tetragonal HgSe (P42/mnm, #136), gallium on the mercury site (Ga_Hg), 1 in 16 by HSE06 => theoretical gap between filled and empty levels 0.000 eV
TiMoCu (P4/nmm), neutral Ti-on-Cu antisite, 24-atom cell, from the pure elements by vdW-DF3-opt1 (remark: doubtful: it includes the strain energy of another functional's geometry) => formation energy 1.09 eV
tetragonal AlInN4Sc2 (P4mm, #99), (110) facet, 8.9 Å film by HISS => theoretical band gap 2.56 eV
hexagonal Al2Fe3Si (P63/mmc, #194), (10-10) facet, 4.1 Å film by PBEsol => surface energy 2.36 J/m2
rhombohedral Ca4S3 (R-3m, #166) by r2SCAN+D3(BJ)-ATM => theoretical band gap 0.00 eV
orthorhombic ordered Mg0.5Cd0.5S (Pmc21, #26) by r2SCAN+rVV10 => formation energy -1.27 eV/atom
Pt3Al (I4/mcm), Li substituting for Al, 1 in 8 by r2SCAN+rVV10 (remark: doubtful: the cell's symmetry or starting geometry may have kept it from a lower structure) => substitution energy 1.62 eV
rhombohedral GaS3Te4Y8 (R-3m, #166) by HSE06 => density of states within about 0.4 eV of the Fermi level 0.310 states/eV per atom